DFT-r2SCAN run on Au₄Si in I-42m, tetragonal finished: density of states within about 0.2 eV of the Fermi level = 0.104 states/eV per atom
r2SCAN+D3(BJ)+SOC run on ZrV2S3Se3 in P3m1 finished: density of states within about 0.2 eV of the Fermi level = 0.460 states/eV per atom, largest spin moment on one atom = 1.355 μB, largest orbital moment on one atom, in size = 0.022 μB
DFT-r2SCAN run on BiIn₄Sb₂Se in I-42m, tetragonal, ε_biax = +2% in the (100) plane finished: density of states within about 0.2 eV of the Fermi level = 0.258 states/eV per atom, energy relative to the unstrained cell = 3.634 meV/atom, mean in-plane stress, positive in tension = 0.798 GPa
DFT-PBEsol run on AlPd in Pm-3m, cubic, cell parameters taken from PdCu finished: density of states within about 0.2 eV of the Fermi level = 0.301 states/eV per atom, mean Fermi velocity = 10.62 10⁵ m/s
DFT-PBEsol run on Co3RuGeSi3 in R3 finished: density of states within about 0.2 eV of the Fermi level = 0.603 states/eV per atom, spin polarisation near the Fermi level = -41.71 %, shear modulus (Hill average) = 102.9 GPa, Young's modulus (Hill average) = 267.4 GPa, elastic constant C11 = 353.9 GPa, elastic constant C12 = 147.0 GPa
HISS run on AsCu₃Te₄ in I-42m, tetragonal, under uniaxial strain of +1% in the [100] direction finished: density of states within about 0.2 eV of the Fermi level = 0.087 states/eV per atom
SG4 run on Ca2RuZn3 in R-3m finished: density of states within about 0.2 eV of the Fermi level = 0.527 states/eV per atom
mBEEF run on InSbSn in P6₃mc, hexagonal, under uniaxial strain of +2.4% in the [0001] direction finished: density of states within about 0.2 eV of the Fermi level = 0.431 states/eV per atom
r2SCAN+SOC run on AlTiW in I4mm, tetragonal finished: density of states within about 0.2 eV of the Fermi level = 0.925 states/eV per atom, mean Fermi velocity = 2.483 10⁵ m/s
rVV10 run on Fe₂Ga₂S₅ in P-3m1, trigonal, under uniaxial strain of +1.2% in the [11-20] direction (remark: not the ground state) finished: density of states within about 0.2 eV of the Fermi level = 0.732 states/eV per atom, spin polarisation near the Fermi level = -57.17 %, largest spin moment on one atom = 3.173 μB, energy relative to the unstrained cell = 0.351 meV/atom, uniaxial stress, positive in tension = 0.569 GPa
vdW-DF-cx run on V4W in R-3m finished: density of states within about 0.2 eV of the Fermi level = 1.417 states/eV per atom
WC run on PdPt5Ag2 in Immm, -0.8% uniaxial strain along [001] finished: density of states within about 0.2 eV of the Fermi level = 0.973 states/eV per atom
r2SCAN+rVV10 run on NbV2S6 in R-3 finished: density of states within about 0.2 eV of the Fermi level = 0.488 states/eV per atom, spin polarisation near the Fermi level = 81.34 %, largest spin moment on one atom = 1.354 μB
TM run on GdO₄Sr in Cm, monoclinic (remark: doubtful: the cells may be in different spin or electronic states, so their differences needn't come from the stated change) finished: density of states within about 0.2 eV of the Fermi level = 0.509 states/eV per atom
TM run on HfVS2Se2 in C2/m finished: density of states within about 0.2 eV of the Fermi level = 0.388 states/eV per atom, spin polarisation near the Fermi level = 80.38 %, largest spin moment on one atom = 1.202 μB
DFT-r2SCAN run on AlCu₂Ti in P4/mmm, tetragonal finished: density of states within about 0.2 eV of the Fermi level = 0.766 states/eV per atom, mean Fermi velocity = 3.520 10⁵ m/s